Ag1 Cs4 Cu3 O4 (Fmm2) / HSE / Debye characteristic temperature from elastic data 152.3 K
As1 C1 N1 Ti3 (P-3m1), point defect O_{N}, 1 of 8 replaced / r²SCAN / lattice parameter a 3.150 Å / unit cell dimension c 16.67 Å / mean distance between the dopant and its 6 nearest neighbours 2.207 Å / change in average atomic volume 0.096 %